Computed values

compound	symmetry	system	functional	remark	result
TiMo<sub>2</sub>RuN<sub>4</sub> (11-20)	#164	7.1 Å film	r2SCAN meta-GGA	doubtful: the average over energy may be far from the value at the Fermi level itself, and can even change the other way	density of states within about 0.2 eV of the Fermi level 0.601 states/eV per atom
Ti3MoIr2	Cmmm	(010) surface, 13.1 Å film	DFT-LDA	-	density of states within about 0.2 eV of the Fermi level 0.805 states/eV per atom
Ti<sub>3</sub>MnPd<sub>4</sub> (110)	#123	10.9 Å film	WC	-	density of states within about 0.2 eV of the Fermi level 0.808 states/eV per atom; spin polarisation near the Fermi level -19.25 %; largest spin moment on one atom 2.393 μB
CsCl-type LaTl (110)	-	11.1 Å film	r2SCAN+SOC	-	density of states within about 0.2 eV of the Fermi level 0.961 states/eV per atom